At the HSE06 on r2SCAN+rVV10 geometries level, a superlattice of alternating rutile TiO$_2$ and SnO$_2$ layers in the (001) orientation (1 and 1 cation planes in turn, stress-free) (remark: not checked against measurements) shows an energy with respect to 0.5 rutile TiO$_2$ + 0.5 rutile SnO$_2$ of 51.0 meV per formula unit.